GW (G₀W₀@r2SCAN) gives Si2Sn [I-4m2] a computed smallest direct gap of 0.804 eV.